Simulation summary

crystal	symmetry	functional	formation energy [eV atom⁻¹]
KBiSSe	R3m	SCAN+rVV10	-0.87
PbCdSTe	R3m	HSE06	-0.49